thermal ALD of RhAl on Al/Rh-terminated RhAl(110) from Rh(acac)3, then AlCl3, then H2, doses: 10 Pa for 2 s then 100 Pa for 10 s then 100 Pa for 10 s, with 5 s purges, acac: acetylacetonate by a mean-field microkinetic model on optB88-vdW//rev-vdW-DF2 (worse than guessing on published processes) (remark: this model missed its lab check; the model has no sink for the precursor's carbon, so any that stays limits growth; no growth of RhAl, with solid Al2O3 favoured; that may be false, as this functional puts deposition too far uphill) => net Al growth per cycle (400 °C) 0.0064 atoms/nm², net Rh growth per cycle (400 °C) 0.0064 atoms/nm²
Bi_3 on unpassivated Si(100) p(2×2) (buckled-dimer reconstruction), lowest in energy among the heaped or upright isomers by r2SCAN+rVV10 => shortest Bi-Bi distance within the cluster 2.98 Å, shortest distance to a surface Si atom 2.76 Å, net Hirshfeld spin moment on the cluster 0.9 μB, adhesion energy against the free cluster frozen in this shape (positive if bound) 5.24 eV
uncoated ZrN(100) substrate, ordered monolayer of the carboxylic acid C19H38O2 (R-COOH → RCOO* + ½ H2, R = octadecyl), molecular coverage 3.18 nm⁻², 1 per periodic cell by r2SCAN+rVV10 on rev-vdW-DF2 geometries (remark: not checked against measurements) => reaction energy per molecule (from the uncoated surface and the gas, negative if favourable) -4.56 eV, work function of the uncoated surface 2.28 eV
bare Pt(111), ordered monolayer of the phosphonic acid C6H7O3P (R-PO(OH)2 → RPO3* + H2, R = phenyl), 4.28 molecules per nm², 2 per cell by r2SCAN+rVV10 on rev-vdW-DF2 geometries (remark: this kind of calculation missed its lab check; such changes were mostly too negative) => change in work function on coating -1.71 eV
bare (110) face of W, one impact of a neutral 35 eV Ar atom, normal incidence, aimed 0.1 Å from the center of the widest gap in the top layer, impact parameters 1.57 and 1.73 Å to two top-layer W atoms, slab temperature 0 K, depth measured from the topmost host atom (negative above it) by r2SCAN molecular dynamics (remark: one trajectory, not a mean) => distance from the projectile to its nearest atom (at 37.9 fs) 1.71 Å, distance from the projectile to its nearest atom (at 78.5 fs) 2.50 Å, distance from the projectile to its nearest atom (at 104.1 fs) 3.09 Å, distance from the projectile to its nearest atom (at 127.6 fs) 3.91 Å, distance from the projectile to its nearest atom (at 151 fs) 4.71 Å
bare Al(111), ordered monolayer of the carboxylic acid C7HF5O2 (R-COOH → RCOO* + ½ H2, R = pentafluorophenyl), 3.63 molecules per nm², 2 per cell by BEEF-vdW on rev-vdW-DF2 geometries (remark: not checked against measurements) => work function of the uncoated surface 4.28 eV
amorphous indium gallium oxide with an atomic In:Ga ratio of 1:2, O atom (bonded to 2 In and 1 Ga; 2.89 Å from the defect) at an O vacancy holding two H (charge +2; as one H on metal and a hydroxyl; the missing O was bonded to 3 Ga; nearest metals Ga at 1.8 Å, Ga at 2.3 Å, Ga at 2.7 Å, Ga at 3.0 Å and Ga at 3.0 Å) by HSE06 on r2SCAN geometries (remark: such values missed their lab check; a learned potential made the glass; the sign means little, as η is near 1) => quadrupole coupling C_Q of ¹⁷O 4.78 MHz
adsorbate-free InAs(110), etch step *InBr + Br2(g) → *InBr-Br + Br (on 1 As), where Br is shared with In (Br2 splitting its Br-Br bond; once the site has reacted with 1 Br2), surface area of 1.57 nm² per cell by r2SCAN+rVV10 (remark: other bonds change too; the product isn't quite the equation's) => zero-point correction to the reaction energy (from the separated reactants to the product) 0.01 eV
TiSi2O6 in non-crystalline form, reaction Si-O + H2O → Si-OH + H-O of one molecule with one Si-O bond, one reaction site chosen for a low transition state: 1.61 Å bond, attacked Si 4-fold coordinated by O, leaving O linked to 1 Si and 2 Ti, making angles of 111° and 138° with the bond by PBE0-D3(BJ) on r2SCAN+rVV10 geometries (remark: a learned potential made the glass) => theoretical gap of the cell at Γ (before the molecule comes) 5.79 eV, theoretical gap of the cell at Γ (with the molecule beside it, before it reacts) 5.75 eV
amorphous indium gallium oxide with an atomic In:Ga ratio of 1:5, O atom (neighbours Ga at 1.77 Å (which has 4 O), Ga at 1.80 Å (4 O); 2.2 Å from the defect) at an O vacancy (charge +2; the missing O was bonded to 1 In and 2 Ga; nearest metals Ga at 2.0 Å, In at 2.4 Å, Ga at 2.5 Å, Ga at 3.4 Å and Ga at 3.7 Å), broadening = 1 eV, energy calibrated to expt. ZnO peak by LAK with a full core hole on r2SCAN geometries (remark: such values missed their lab check; a learned potential made the glass; the structure isn't a minimum in HSE06; includes a lasting rearrangement of the glass) => onset of the O K-edge absorption (where the cross-section reaches 0.25 Mb) 531.26 eV, centroid of the O K-edge absorption (over 528 to 548 eV) 538.45 eV, peak energy of the O K-edge absorption (1st of 3 peaks) 533.0 eV, peak energy of the O K-edge absorption (2nd of 3 peaks) 536.0 eV, peak energy of the O K-edge absorption (3rd of 3 peaks) 541.7 eV
InP, Tc(In) center, energetically preferred configuration in each charge state by hybrid DFT (HSE06) => isotropic principal value of the elastic dipole (positive if it expands the crystal) (charge 0) -6.8 eV
α-cristobalite SiO2(101) with 4.9 single silanols per nm², O atom (in ClH2NOV; bonded to V; accepting 2 H bonds from O) of the adsorbed product of the step O-VOCl2* + NH3 → O-VOCl(NH2)* + HCl (earlier: VOCl3 binds at O-H and loses Cl as HCl), coverage 0.61 per nm² by PBEsol ΔSCF on r2SCAN+rVV10 geometries (remark: not checked against measurements; the product may have lower forms) => core-level O 1s binding-energy shift (relative to O bonded to V in gaseous VOCl3) -1.11 eV
bilayer of ZrSSe (S-Zr-Se from the bottom) on ZrSSe (Se-Zr-S from the bottom) sliding from AcB CaB to AcB AbC stacking, stacking order: bottom → top, anions: uppercase by optB86b-vdW (remark: not checked against measurements; sensitive to the choice of valence shells) => interlayer binding energy 20.59 meV/Å², sliding barrier 11.95 meV per unit cell, sliding barrier per area 1.004 meV/Å², peak interlayer shear stress 235 MPa
hydroxylated α-Al2O3(0001) surface with 15.3 bridging OH groups per nm², band of the rock of CH2 bonded to C and Ru (mixed with the bend of OH bonded to two Al; twist of CH2 bonded to C and Ru; the 3rd highest in wavenumber of 3 such; one mode per cell) at the reacting site after the step Ru(dmbd)(CO)3 → Ru(dmbd)(CO)2* + CO (dmbd = 2,3-dimethylbutadiene), in-plane cell area of 1.4 nm² by DFT-PBEsol (remark: not checked against measurements; the product may have lower forms) => infrared intensity (per cell, field normal to the surface) 0.7 km/mol
CH3CH2CH2 adsorbed on Al-terminated NiAl(100) by optB88-vdW//rev-vdW-DF2 (remark: the same calculation in rev-vdW-DF2 missed its lab check) => formation energy (against CH4(g) and H2(g)) 0.90 eV
aqueous reduction [Cu(C2H6O2)(H2O)5]²⁺ + e⁻ → [Cu(C2H6O2)(H2O)2]⁺ + 3 H2O, ligand, in any protonation state: ethylene glycol by ωB97M-V/SMD//B3LYP-D4 with no outer waters and a literature proton hydration energy (remark: this method missed its lab check; the method's mean absolute error on like measurements is 0.49 V) => standard reduction potential vs SHE 0.67 V
diamond (C), As(C)-Be(C), charge 0, spin 1/2, about C3v symmetry, nucleus: As with 3 C at 1.80 Å and 1 Be at 1.89 Å, part of the defect and with the most spin by PBEsol on HSE06 geometries (remark: the isotropic part lacks core polarization; in a test radical the isotropic part was over 25% off the all-electron value) => isotropic ⁷⁵As hyperfine coupling a 1376 MHz, axial ⁷⁵As hyperfine coupling b (A∥ = a + 2b) 106 MHz
rutile GeO2 [P42/mnm], Os(Ge) center, M_tot = 3 μ_B at q = +1, M_tot = 2 μ_B at q = 0 by DD-r2SCAN + one-dimensional multiphonon theory with HSE06 coupling (remark: the spin is unsure; other routes probably dominate; such values missed their lab check badly, and real capture can be far faster) => direct multiphonon capture cross-section at 300 K (electron capture at charge +1) 9.4e-24 cm²
tetragonal SrTiO3 [I4/mcm], Ag on Ti's site, charge +1 by DFT (r2SCAN) (remark: metastable, as the same atoms form a lower defect) => Bader charge of O (mean over 6 atoms 2.0 Å from the defect's centre) -1.13 e, Bader charge of Sr (mean over 8 atoms 3.4 Å from the defect's centre) 1.63 e, Bader charge of Ti (one atom 4.0 Å from the defect's centre) 2.29 e, Bader charge of O (mean over 2 atoms 4.5 Å from the defect's centre) -1.28 e
H/Ge(110) at a coverage of one H on every top-layer Ge atom, etch step (*Ge)(*GeH)2Ge(OH) + H2O(g) → (*GeH)2Ge(OH)2 + *GeH (H2O breaking the Ge-Ge back bond), simulation cell of 1.36 nm² by r2SCAN+rVV10 (remark: the saddle covers only part of the step) => Ge-O distance at the transition state (a bond that the reaction forms) 1.92 Å, Ge-H distance at the transition state (a bond that the reaction forms) 1.83 Å, O-H distance at the transition state (a bond that the reaction breaks) 1.21 Å, Ge-Ge distance at the transition state (a bond that the reaction breaks) 3.78 Å, lower bound on the transition state's imaginary frequency 691 cm-1
Ta [Im-3m], cobalt on a tantalum site at a coherent twin boundary (CTB) on (112), after a lateral shift from the ideal structure by RPBE on r2SCAN geometries (remark: not checked against measurements; this method finds another magnetic state) => segregation energy (on the site nearest the fault plane, negative if bound) 0.071 eV, segregation energy (on the lowest site near the fault, negative if bound) 0.022 eV
bare Rh(111), band of the symmetric C-H stretch of CH3 bonded to Al and Rh (one mode per cell) at the reacting site before the step Cl* + AlMe2* → AlMe2Cl (earlier: AlMe2Cl monomer dissociates at its bond to Cl), 1.0 nm² cell by r2SCAN+rVV10 (remark: such values missed their lab check in r2SCAN+rVV10) => harmonic wavenumber 2948 cm-1, anharmonic wavenumber (Morse estimate) 2804 cm-1, harmonic wavenumber with D in place of H 2113 cm-1
ordered Hf0.5Zr0.5O2 [Pc], Ta(Hf)-Y(Zr), polar orthorhombic phase, Hf and Zr in alternate (001) planes, charge +1, spin 1/2, about C1 symmetry, nucleus: O with 2 Hf at 2.05 to 2.28 Å and 1 Zr at 2.17 Å, 2.39 Å from the atom with the most spin by r2SCAN on HSE06 geometries (remark: a lower, rearranged state exists; in a test radical the isotropic part was over 25% off the all-electron value) => isotropic ¹⁷O hyperfine coupling a -45.4 MHz, axial ¹⁷O hyperfine coupling b (A∥ = a + 2b) -44.0 MHz
surface-chlorinated monoclinic HfO2(-111) (Cl coverage: 9.2 atoms/nm²), ligand transfer Cl* + SiI(CH3)3 → I* + SiCl(CH3)3, which hands I to a top Hf atom (originally bonded to 4 O and 3 Cl), surface area of 1.31 nm² per cell by transition-state theory on r2SCAN+rVV10 (remark: this method missed its lab check on barriers; a lower path may exist; includes the strain of a crowded layer) => log10 of the rate of crossing the barrier in s⁻¹ (from the gas at 1 Torr, per free site, 150 °C) -20.9, log10 of the rate of crossing the barrier in s⁻¹ (from the gas at 1 Torr, per free site, 250 °C) -16.9, log10 of the rate of crossing the barrier in s⁻¹ (from the gas at 1 Torr, per free site, 350 °C) -14.1, log10 of the rate constant of crossing the barrier in s⁻¹ (from the adsorbed state, 150 °C) -13.0, log10 of the rate constant of crossing the barrier in s⁻¹ (from the adsorbed state, 250 °C) -8.2, log10 of the rate constant of crossing the barrier in s⁻¹ (from the adsorbed state, 350 °C) -5.0